First-principles data

According to PET-OMat-S+D3(BJ) (machine-learned potential), BiSbSe₂Te (R3m, #160) has a lowest zone-center optical phonon frequency (negative if imaginary) of 48.70 cm^-1.

According to DFT (LDA), Te on the As site in Bi₄As₂S₃ (P-3m1, #164) (1 out of 8) (remark: doubtful: it includes the strain energy of another functional's geometry) has a substitution energy of 0.08 eV.

According to DFT-PBEsol, a slab cut parallel to the (11-20) plane of ordered Hg₀.₅Zn₀.₅S (thickness ≈ 8 Å, indices referred to the ordered cell, Se substituted for the outermost S) has an ionization potential (IP) of 5.72 eV.

According to PET-OMat-S (machine-learned potential), InAgMgSe₂S (Cm, #8) has a cell volume per atom of 27.0 Å³ per atom.

According to r²SCAN+SOC, a neutral S-on-Pt antisite in a sheet of Hf2Pt2S3Se5 (36-atom cell, from the pure elements) (remark: doubtful: it includes the strain energy of another functional's geometry) has a formation enthalpy of 2.65 eV.

According to DFT-PBEsol, the (1 0 0) PdRhLaP₂ surface (P4/nmm, #129) (6.3 Å thin film) has a work function φ of 4.00 eV.

According to DFT (r2SCAN), Pb on the Bi site in Bi₂LaO₄I (P4/mmm, #123) (1 out of 8) has a cell length a of 4.015 Å, a c lattice constant of 9.884 Å, an avg. dopant–NN distance (4 neighbors) of 2.385 Å and a change in average atomic volume of 1.262 %.

At the sX-LDA level, Si₁₅C (Cmm2, #35) shows a calculated widest DOS gap near the Fermi level EF of 0.616 eV and a calculated energy separation between the highest filled and lowest empty states of 0.616 eV.

According to DFT (r2SCAN), a neutral Se-site vacancy (4-fold site) in Np₂Se₅ (P4₂/nmc, #137) (calculated in a cell of 28 atoms) (remark: doubtful) has a M_tot per cell of 28 μ_B.

At the hybrid DFT (HSE06) level, the (1 1 0) surface of Ge (germanium) (P4₂/mnm, #136) (hydrogen-terminated film, 9.2 Å thick) shows a z_max − z_min of the non-H nuclei in the slab of 7.803 Å and a smallest separation between two non-hydrogen atoms of 2.443 Å.

At the DFT-PBEsol level, a slab cut parallel to the (110) plane of ordered In₀.₅Ga₀.₅Bi (thickness ≈ 13 Å, indices referred to the ordered cell, P substituted for the outermost Bi) shows a work function φ of 4.26 eV.

At the DFT (r2SCAN) level, a neutral B-site vacancy in Na₃BS₃ (sodium orthothioborate) (C2/c, #15) (28-site supercell, all Δμ = 0 relative to the elemental phases) shows a formation enthalpy of 3.02 eV.

According to hybrid DFT (HSE06), the (1 0 0) MnMgSi surface (P4/nmm, #129) (7.6 Å thin film) has a calculated band gap of 0.00 eV.

At the DFT (r2SCAN) level, the (11-20) Ni₅Fe₃ surface (R3m, #160) (6.2 Å thin film) shows a net magnetic moment μ of 1.59 μ_B/atom.

At the hybrid DFT (HSE06) level, the (0 0 1) pyrite-type iron ditelluride surface (15.4 Å thin film) (remark: doubtful: this k-mesh is coarse for a metal) shows an electron affinity (EA) of 4.40 eV.

According to DFT-PBEsol, CdPb₅S₆ (C2/m, #12) has an elastic Debye temperature θD of 221.3 K.